{"compound": "B1 CdSe", "system": "Bi on the Cd site, sublattice concentration 1/16", "method": "HSE06 hybrid DFT", "remark": "doubtful", "substitution energy [eV]": 0.51}
{"compound": "Pt3Cu7", "space_group": "C2/m", "system": "(010) surface, 3.7 Å film", "method": "HSE06 hybrid DFT", "calculated band gap [eV]": 0.00}
{"compound": "Rb2SrCdAs2", "space_group": "P-4m2, no. 115", "system": "neutral Rb vacancy, cell size N_atoms = 24", "method": "DFT (PBEsol)", "net spin moment of the cell [μB]": 0.999, "largest spin moment on one atom [μB]": 0.114}
{"compound": "HgGa4As4S", "space_group": "R3m", "system": "(11-20) surface, 8.0 Å film", "method": "HSEsol", "electron affinity [eV]": 3.74}
{"compound": "La9In3N2", "space_group": "P-3m1, no. 164", "system": "O on the N site, sublattice concentration 1/4", "method": "r2SCAN+D4", "substitution energy [eV]": -2.67}
{"compound": "ordered Na0.75Li0.25HSe", "space_group": "P2, no. 3", "method": "DFT (PBEsol)", "energy of formation [eV/atom]": -0.58}
{"compound": "A15 Ta3Au", "space_group": "Pm-3n, no. 223", "system": "Fe on the Au site, sublattice concentration 1/8", "method": "DFT (PBEsol)", "density of states within about 0.4 eV of the Fermi level [states/eV per atom]": 1.059}
{"compound": "TaW2MoP4", "space_group": "P-6m2", "system": "(11-20) surface, 8.1 Å film", "method": "optB88-vdW", "density of states within about 0.2 eV of the Fermi level [states/eV per atom]": 0.825}
{"compound": "WV2O5N", "space_group": "Cm, no. 8", "system": "middle one of the dopant pairs", "method": "DFT (PBEsol)", "density of states within about 0.4 eV of the Fermi level [states/eV per atom]": 0.471, "spin polarisation near the Fermi level [%]": 57.57, "net spin moment of the cell [μB]": 5.89, "largest spin moment on one atom [μB]": 1.141}
{"compound": "InGa3Al8As12", "space_group": "Cm, no. 8", "method": "PBEsol+D3(BJ)", "hole mass (harmonic mean over directions) [m_e]": 0.191}
{"compound": "HgZnTe2", "space_group": "Pna21", "system": "(100) surface, 3.8 Å film", "method": "HSE06 hybrid DFT", "calculated smallest direct gap [eV]": 2.188}
{"compound": "(100) Fr2SnI4 surface", "space_group": "I4/mmm, no. 139", "system": "9.2 Å thick layer", "method": "r2SCAN meta-GGA", "calculated band gap [eV]": 1.45}
{"compound": "alpha′-Ag3In", "space_group": "Pm-3m, no. 221", "system": "Bi on the In site, sublattice concentration 1/8", "method": "r2SCAN+SOC", "remark": "doubtful", "substitution energy [eV]": 0.78}
{"compound": "InGaNSb", "space_group": "Pmn21", "method": "DFT (PBEsol)", "elastic Debye temperature [K]": 265.0}
{"compound": "IrCo4", "space_group": "I4/m, no. 87", "method": "DFT (PBEsol)", "density of states within about 0.2 eV of the Fermi level [states/eV per atom]": 1.647, "spin polarisation near the Fermi level [%]": -4.60, "largest spin moment on one atom [μB]": 1.220}
{"compound": "Pb5S2I6", "space_group": "C2/m, no. 12", "system": "atomically thin sheet, number of layers: 1", "method": "rVV10", "calculated band gap [eV]": 2.20, "measured": "bulk Pb5S2I6 (C2/m): optical gap = 2.0 eV (single crystal, 298 K, approximate value, reflectance)"}
{"compound": "(110) RhAuGa3 surface", "space_group": "C2/m, no. 12", "system": "13.1 Å thick layer", "method": "r2SCAN+D3(BJ)", "remark": "doubtful: the cells may differ in a second way, such as a distortion that only some of them made, so their differences needn't come from the stated change", "surface energy [J/m2]": 1.11}
{"compound": "TaIr5", "space_group": "Cmmm", "system": "(100) surface, 5.8 Å film", "method": "HSE06 hybrid DFT", "work function [eV]": 5.10}
{"compound": "MgPdAu6", "space_group": "I4/mmm", "system": "(100) surface, 8.0 Å film", "method": "EAM (force field)", "surface energy [J/m2]": 0.96}
{"compound": "Ga6PAs5", "space_group": "Pm, no. 6", "system": "Si on the Ga site (site 3 of 6), sublattice concentration 1/12", "method": "HSE06 hybrid DFT", "remark": "doubtful: it includes the strain energy of another functional's geometry", "substitution energy [eV]": 1.85}
{"compound": "(100) LaRu2SiAs surface", "space_group": "I4mm, no. 107", "system": "6.3 Å thick layer", "method": "DFT (PBEsol)", "work function [eV]": 4.05}
{"compound": "(101) SrCa4Mg surface", "space_group": "P4/mmm, no. 123", "system": "11.6 Å thick layer", "method": "r2SCAN meta-GGA", "work function [eV]": 2.80}
{"compound": "(100) TiCu4 surface", "space_group": "I4/m, no. 87", "system": "8.7 Å thick layer", "method": "r2SCAN meta-GGA", "surface energy [J/m2]": 2.27}
{"compound": "NbO-type MoN", "system": "neutral interstitial B atom, supercell size: 24 atoms, chemical potential limit: Mo-rich", "method": "DFT (PBEsol)", "defect formation energy [eV]": -0.15}
{"compound": "TiTaW", "space_group": "P3m1, no. 156", "method": "DFT (PBEsol)", "volume [Å³/atom]": 16.4}
{"compound": "TaPt2S2Se4", "space_group": "P3m1, no. 156", "system": "neutral Se vacancy (site 1 of 4), cell size N_atoms = 36", "method": "HSE06+D3(BJ)", "density of states within about 0.4 eV of the Fermi level [states/eV per atom]": 0.253}
{"compound": "Ba2MgAu3Zn4", "space_group": "P-4m2, no. 115", "method": "HSE12s", "density of states within about 0.4 eV of the Fermi level [states/eV per atom]": 0.480}
{"compound": "Co4Ni", "space_group": "Immm", "system": "(010) surface, 7.0 Å film", "method": "r2SCAN meta-GGA", "net moment [μB/atom]": 1.64}
{"compound": "Ta8Mo", "space_group": "I4/mmm", "method": "EAM (force field)", "bulk modulus [GPa]": 198}
{"compound": "(10-10) NiRhF6 surface", "space_group": "R-3, no. 148", "system": "4.3 Å thick layer", "method": "HSE06 hybrid DFT", "largest spin moment on one atom [μB]": 1.857}
{"compound": "(10-11) ScCo6Ge4Si2 surface", "space_group": "P6/mmm, no. 191", "system": "7.4 Å thick layer", "method": "vdW-DF3-opt2", "work function [eV]": 5.11}
{"compound": "(110) Ga2GeSe surface", "space_group": "I-42d, no. 122", "system": "10.1 Å thick layer", "method": "OFR2", "electron affinity [eV]": 3.98}